{"compound": "wurtzite CdS", "space_group": "P63mc", "system": "Pd on Cd's site, with the pure elements as reservoirs", "method": "r2SCAN+rVV10 with HSE06 band edges", "remark": "not checked against measurements", "formation energy with Fermi level in mid gap [eV]": 2.58, "most stable charge with Fermi level in mid gap [e]": 0.00}
{"compound": "a-HfO₂ on a-InGaZn₄O₇", "system": "In on Hf's site (charge +1; 0.6 Å into the amorphous HfO2 from the interface; nearest its centre are In at 0.0 Å, O at 2.0 Å and O at 2.0 Å) in a stack", "method": "PBEsol on HSE06 geometries", "remark": "atoms' shifts narrowly missed their lab check; one small model of the interface; includes a wider rearrangement of the stack", "initial-state O 1s binding-energy shift caused by the defect (one atom 2.0 Å from the defect's centre, the lower in value of 2 sorts there) [eV]": -0.15, "initial-state O 1s binding-energy shift caused by the defect (one atom 2.0 Å from the defect's centre, the higher in value of 2 sorts there) [eV]": -0.07, "initial-state O 1s binding-energy shift caused by the defect (one atom 2.1 Å from the defect's centre, the lower in value of 2 sorts there) [eV]": 0.05, "initial-state O 1s binding-energy shift caused by the defect (one atom 2.1 Å from the defect's centre, the higher in value of 2 sorts there) [eV]": 2.72, "initial-state O 1s binding-energy shift caused by the defect (one atom 2.2 Å from the defect's centre) [eV]": 0.19, "initial-state O 1s binding-energy shift caused by the defect (one atom 2.8 Å from the defect's centre) [eV]": 1.65}
{"compound": "homogeneous gas reaction in which B(CH₃)₃ and SiCl(CH₃)₃ swap ligands to yield BCl(CH₃)₂ and Si(CH₃)₄", "method": "ωB97M-V//ωB97X-D3(BJ)", "remark": "not checked against measurements", "activation enthalpy at 298 K (from separated reactants, singlet path) [kJ/mol]": 178.7}
{"compound": "adsorbate-free Cu(100)", "system": "surface Cu atom (bonded to 8 Cu, and to N and Si of the adsorbate; level with the adsorbate-free surface's top heavy atom) beside reacted trisilylamine (split into H8NSi3 (on Cu) and H (on Cu)), adsorbate coverage of 0.99 per nm²", "method": "r2SCAN+rVV10", "remark": "other products may be lower", "shortest bond length Cu-Cu [Å]": 2.47, "longest bond length Cu-Cu [Å]": 2.61, "bond length Cu-N (to the adsorbate) [Å]": 2.24, "bond length Cu-Si (to the adsorbate) [Å]": 2.48}
{"compound": "Si", "system": "B_Si-Feᵢ complex, M_tot = 4 μ_B at q = +1, M_tot = 3 μ_B at q = 0", "method": "HSE", "remark": "the carrier changes its orbital on the way; from an extrapolated curve; such barriers missed their lab check, and real ones can be far lower", "classical capture barrier from the configuration-coordinate curves (electron capture at charge +1) [eV]": 2.33, "classical capture barrier from the configuration-coordinate curves (hole capture at charge 0) [eV]": 0.00}
{"compound": "hexagonal La₂O₃", "space_group": "P-3m1", "system": "Zn_La center, charge +1, spin 1, about Cs symmetry, nucleus: La with 7 O at 2.35 to 2.81 Å, 2.76 Å from the atom with the most spin, mean of 2 alike", "method": "HSE", "remark": "a lower, rearranged state exists; the isotropic part lacks core polarization", "isotropic ¹³⁹La hyperfine coupling a [MHz]": -7.04, "axial ¹³⁹La hyperfine coupling b (A∥ = a + 2b) [MHz]": -0.63}
{"compound": "the transition state of the gas-phase protolysis Ga(CH3)2Cl + HCl → Ga(CH3)Cl2 + CH4", "system": "singlet path", "method": "ωB97X-D3(BJ)", "magnitude of the imaginary frequency [cm-1]": 1052, "total Hirshfeld charge on the first reactant's atoms [e]": 0.03}
{"compound": "gaseous W(CO)2", "system": "name: dicarbonyltungsten", "method": "PBE0-D3(BJ)//ωB97X-D3(BJ)", "adiabatic electron affinity [eV]": 1.60}
{"compound": "wurtzite ZnO", "space_group": "P63mc", "system": "Al on Zn's site, charge +1, C3v symmetry, local vibrational mode: the 3rd highest of 5, mostly of atoms other than the defect's Al", "method": "r²SCAN", "remark": "its lab check passed, but had no case like this", "harmonic wavenumber [cm-1]": 657}
{"compound": "SiO₂ on 4H-SiC(0001) and (000-1)", "system": "C atom (bonded to 4 Si at 1.79 to 1.86 Å; 2.8 Å from the defect's centre; 1.6 Å into the 4H-SiC from the interface at the Si face (0001) of 4H-SiC) at interstitial H (charge 0; spin moment 1 μB; 1.2 Å into the amorphous SiO2 from the interface at the Si face (0001) of 4H-SiC) in a stack", "method": "PBEsol ΔSCF on HSE06 geometries", "remark": "atoms' shifts narrowly missed their lab check; one small model of the interface", "initial-state part of the C 1s shift (relative to the same atom without the defect) [eV]": 0.69, "final-state (screening) part of the C 1s shift (relative to the same atom without the defect) [eV]": -0.09}
{"compound": "amorphous In-Ga-Zn oxide (In:Ga:Zn = 2:1:1)", "system": "In atom (bonded to 5 O; 2.74 Å from the defect) at an O vacancy holding two H (charge 0; as two H on metals; the missing O was bonded to 3 In; nearest metals In at 1.9 Å, In at 2.1 Å, In at 2.3 Å, In at 3.1 Å and Ga at 3.4 Å)", "method": "r²SCAN", "remark": "such values missed their lab check, which had only other elements; a learned potential made the glass", "quadrupole coupling C_Q of ¹¹⁵In [MHz]": -225, "field-gradient asymmetry η": 0.77}
{"compound": "first transition state in the aqueous cleavage of the Si-O bond of Si(C6H5)(OH)2-OSiH3 (a cluster model of a low-k film or a silane's monolayer) by HF", "system": "3 further explicit waters, etchant at 1 mol/L, associative path; at this point: Si-F forms", "method": "ωB97M-V/SMD//B3LYP-D4", "Si-O Wiberg bond order (bond to the leaving group)": 0.63, "intrinsic atomic orbital charge on the central Si [e]": 1.81, "intrinsic atomic orbital charge on the leaving O [e]": -1.03, "Si-F Wiberg bond order (forming bond)": 0.22}
{"compound": "MgZn₇Se₈", "space_group": "F-43m", "system": "Sb_Mg center, chemically ordered alloy", "method": "DD-RSH-CAM", "highest stable charge [e]": 3, "lowest stable charge [e]": -1}
{"compound": "hydrogenated amorphous silicon carbonitride (SiCN:H) with 21% H (modelled as Si46N32C26H28)", "system": "reaction Si-N + HCl → Si-Cl + H-N of one molecule with one Si-N bond, at one 1.71 Å bond picked for a low transition state and as typical, with the attacked Si bonded to 1 H and 3 N, and the leaving N to 1 H and 2 Si at angles of 92° and 131° to the bond, in the product", "method": "r2SCAN+rVV10", "remark": "the glass is a bond-switching model; the attacked bond doesn't fully break", "Bader charge of the attacked Si [e]": 2.96, "Bader charge of the leaving N [e]": -1.70, "Bader charge of the molecule's Cl [e]": -0.77, "Bader charge of the transferred H [e]": 0.45}
{"compound": "Ge(100)-(2×1), with one Br on each dimer atom", "system": "etch step (*Ge)GeBr3 + Cl2(g) → *GeCl + GeBr3Cl(g) (Cl2 breaking the last Ge-Ge back bond; once the site has reacted with 2 Br2), 1.28 nm² cell", "method": "RPBE//r2SCAN+rVV10", "remark": "not checked against measurements; includes the strain of a crowded layer; may include the relief of strain in an etched pit", "reaction energy (from the separated reactants to the separated products) [eV]": -4.78}
{"compound": "interfacial N dangling bond backed by two Si and one Ga, with F added, in Si₃N₄ on the polar faces of Al₀.₂₅Ga₀.₇₅N", "system": "1.1 Å on the a-Si₃N₄ side of interface 1, Al₀.₂₅Ga₀.₇₅N(0001) metal face", "method": "HSE", "remark": "one site in one model; the site was built around H, so may be tight; a lower structure may be missing; the passivant doesn't stay bonded at the defect; the defect moves or rebonds away from this site; not checked against measurements", "passivation reaction energy (negative if exothermic) exchanging atoms with F2 molecules (Fermi level at mid-gap of Al0.25Ga0.75N) [eV]": -0.37, "passivation reaction energy (negative if exothermic) from HF, releasing 1/2 H2 (Fermi level at mid-gap of Al0.25Ga0.75N) [eV]": 2.54}